Cd-Sn-Bi compound CdSnBi2 (No. 122), (110)-oriented surface, 7.1 Å thin film by PBEsol → E_surf 0.3 J/m^2
platinum boride (PtB) (No. 164), (10-10)-oriented surface, 15.9 Å thin film by SevenNet-0 (machine-learned potential) → E_surf 1.3 J/m^2
Mn-Fe-Co compound Mn6FeCo5 (No. 71), (001)-oriented surface, 11.9 Å thin film by MEAM (force field) → E_surf 1.6 J/m^2
titanium molybdenum silicide (TiMoSi) (No. 62), (001)-oriented surface, 4.0 Å thin film by PET-OMAD-S (machine-learned potential) → E_surf 2.6 J/m^2
manganese cobalt germanide (Mn6Co5Ge) (No. 65), (010)-oriented surface, 18.1 Å thin film by r2SCAN → E_surf 2.5 J/m^2
Sc6Si2C (No. 225), (111)-oriented surface, 10.0 Å thin film by PET-MAD-S 1.6 (machine-learned potential) → E_surf 1.3 J/m^2
Zr6Ru5Pd (Immm), (001) surface, 20.7 Å film by PBEsol → E_surf 2.2 J/m^2
B1 SrS, (001)-oriented surface, 14.9 Å thin film by r2SCAN → E_surf 0.5 J/m^2
Ag3Zn3Al (P63/m), (0001) surface, 11.1 Å film by PBEsol → E_surf 1.0 J/m^2
titanium germanide (Ti2Ge) (No. 139), (001)-oriented surface, 14.3 Å thin film by PBEsol → E_surf 1.8 J/m^2
Mg-Pd-Sn compound Mg2PdSn2 (No. 141), (101)-oriented surface, 9.1 Å thin film by r2SCAN+rVV10 (remark: doubtful: it includes the strain energy of another functional's geometry) → E_surf 0.8 J/m^2
lead tin sulfide (PbSn4S5) (No. 79), (100)-oriented surface, 9.1 Å thin film by LDA (remark: doubtful: it includes the strain energy of another functional's geometry) → E_surf 0.4 J/m^2
U-Al compound UAl3 (No. 221), (111)-oriented surface, 9.7 Å thin film by r2SCAN (remark: not the ground state; doubtful) → E_surf 1.5 J/m^2
barium palladium indium germanide (BaPd2InGe) (No. 129), (100)-oriented surface, 9.0 Å thin film by HSE06 (remark: doubtful: it includes the strain energy of another functional's geometry) → E_surf 0.7 J/m^2
Sc4GeO8 (C2/m), (100) surface, 10.1 Å film by r2SCAN+D3(BJ)-ATM → E_surf 1.5 J/m^2
Ru-Cu-Al compound Ru3CuAl2 (No. 164), (11-20)-oriented surface, 4.2 Å thin film by HSE06 (remark: doubtful: it includes the strain energy of another functional's geometry) → E_surf 2.2 J/m^2